Simulation summary

ωB97M-V/SMD//B3LYP-D4 run on aqueous cleavage of the Si-O bond of Si(OH)-O at a corner of the cube Si8O12, whose other corners bear H (a cluster model of SiO2) by OH⁻, explicit solvation by 3 further H2O, 1 mol dm⁻³ etchant, by an associative mechanism (remark: this method missed its lab check) finished: electronic energy of the reactant complex relative to the separated reactants = -93.0 kJ/mol, electronic energy of the first transition state relative to the separated reactants (Si-O forms and H transfer) = -29.4 kJ/mol, electronic energy of the intermediate relative to the separated reactants (adduct) = -75.4 kJ/mol, electronic energy of the second transition state relative to the separated reactants (Si-O breaks) = -52.1 kJ/mol, electronic energy of the product complex relative to the separated reactants = -100.9 kJ/mol
ωB97M-V/SMD//B3LYP-D4 run on reaction of H3O⁺(aq) with the SiO2 model cluster Si(OH)3-OSi(OH)3 that hydrolyzes the Si–O bond, no further explicit waters, etchant at 1 mol/L, associative path (remark: this method missed its lab check; with so few waters the separated reactants lie too high, so the etchant seems too reactive) finished: electronic energy of the reactant complex relative to the separated reactants = -55.4 kJ/mol, electronic energy of the first transition state relative to the separated reactants (Si-O forms) = 41.6 kJ/mol, electronic energy of the intermediate relative to the separated reactants (adduct) = 3.9 kJ/mol, electronic energy of the second transition state relative to the separated reactants (Si-O breaks) = 17.7 kJ/mol, electronic energy of the product complex relative to the separated reactants = -2.3 kJ/mol
ωB97M-V/SMD//B3LYP-D4 run on aqueous cleavage of the Zn-O bond of Zn(OH)(H2O)2-OZn(OH)(H2O)2 (a cluster model of an oxide of In, Ga, Zn or Sn, such as IGZO or ITO) by HO2⁻ (keeping its O-O bond), 3 extra explicit H2O, [etchant] = 1 M, incoming ligand coordinates to the metal first (remark: this method missed its lab check; includes the metal's uptake of water; the metal may hold too few waters; forms with a further bridge, which can be much lower, were left out) finished: electronic energy of the reactant complex relative to the separated reactants = -111.9 kJ/mol, electronic energy of the first transition state relative to the separated reactants (Zn-O forms and H transfer) = -78.5 kJ/mol, electronic energy of the intermediate relative to the separated reactants (with the bond whole and a new group other than water on the metal) = -106.5 kJ/mol, electronic energy of the second transition state relative to the separated reactants (Zn-O breaks) = -74.9 kJ/mol, electronic energy of the product complex relative to the separated reactants = -89.6 kJ/mol
ωB97M-V/SMD//B3LYP-D4 run on OH⁻ attack on Si(OH)2F-F in water leading to Si–F cleavage, explicit solvation by 3 further H2O, 1 mol dm⁻³ etchant, by an associative mechanism (remark: this method missed its lab check) finished: electronic energy of the reactant complex relative to the separated reactants = -111.8 kJ/mol, electronic energy of the first transition state relative to the separated reactants (Si-O forms and H transfer) = -59.0 kJ/mol, electronic energy of the intermediate relative to the separated reactants (adduct) = -139.2 kJ/mol, electronic energy of the second transition state relative to the separated reactants (Si-F breaks) = -112.5 kJ/mol, electronic energy of the product complex relative to the separated reactants = -126.0 kJ/mol
ωB97M-V/SMD//B3LYP-D4 run on wet-etch step in which aqueous H2PO4⁻ breaks the Si-O bond of the SiO2 cluster model Si(OH)3-OSiH3, explicit solvation by 3 further H2O, 1 mol dm⁻³ etchant, by an associative mechanism (remark: this method missed its lab check) finished: electronic energy of the reactant complex relative to the separated reactants = -60.0 kJ/mol, electronic energy of the first transition state relative to the separated reactants (Si-O forms) = -30.1 kJ/mol, electronic energy of the first intermediate relative to the separated reactants (adduct) = -35.2 kJ/mol, electronic energy of the second transition state relative to the separated reactants (H transfer) = -1.1 kJ/mol, electronic energy of the second intermediate relative to the separated reactants (adduct) = -3.9 kJ/mol, electronic energy of the third transition state relative to the separated reactants (Si-O breaks) = -1.3 kJ/mol
ωB97M-V/SMD//B3LYP-D4 run on Zr–O bond cleavage in ZrF3-OZr(OH)3 (a cluster model of ZrO2) by F⁻ in aqueous solution, 3 extra explicit H2O, [etchant] = 1 M, incoming ligand coordinates to the metal first (remark: this method missed its lab check; includes the metal's uptake of water; the metal may hold too few waters; forms with a further bridge, which can be much lower, were left out) finished: electronic energy of the reactant complex relative to the separated reactants = -175.7 kJ/mol, electronic energy of the first transition state relative to the separated reactants (Zr-F forms) = -144.2 kJ/mol, electronic energy of the intermediate relative to the separated reactants (with the bond whole and a new group other than water on the metal) = -223.5 kJ/mol, electronic energy of the second transition state relative to the separated reactants (Zr-O breaks) = -159.9 kJ/mol, electronic energy of the product complex relative to the separated reactants = -180.8 kJ/mol
ωB97M-V/SMD//B3LYP-D4 run on the aqueous cleavage of the Si-N bond of Si(NH2)(OH)2-NHSiH3 (a cluster model of silicon nitride) by HF2⁻, 3 further explicit waters, etchant at 1 mol/L, associative path (remark: this method missed its lab check) finished: electronic energy of the reactant complex relative to the separated reactants = -65.8 kJ/mol, electronic energy of the first transition state relative to the separated reactants (Si-F forms) = -52.3 kJ/mol, electronic energy of the first intermediate relative to the separated reactants (adduct) = -111.5 kJ/mol, electronic energy of the second transition state relative to the separated reactants (H transfer) = -47.2 kJ/mol, electronic energy of the second intermediate relative to the separated reactants (adduct) = -50.3 kJ/mol, electronic energy of the third transition state relative to the separated reactants (H transfer) = -46.7 kJ/mol
ωB97M-V/SMD//B3LYP-D4 run on B-O bond-breaking reaction of water with the borosilicate glass model B(OH)2-OSi(OH)3 in aqueous solution (aided by H2SO4), 3 additional explicit water molecules, 1 M preassociated etchant, associative pathway (remark: this method missed its lab check) finished: electronic energy of the reactant complex relative to the separated reactants = -44.7 kJ/mol, electronic energy of the first transition state relative to the separated reactants (B-O forms) = -24.3 kJ/mol, electronic energy of the first intermediate relative to the separated reactants (adduct) = -37.5 kJ/mol, electronic energy of the second transition state relative to the separated reactants (2 H transfers) = -11.5 kJ/mol, electronic energy of the second intermediate relative to the separated reactants (adduct) = -12.7 kJ/mol, electronic energy of the third transition state relative to the separated reactants (B-O breaks) = -9.3 kJ/mol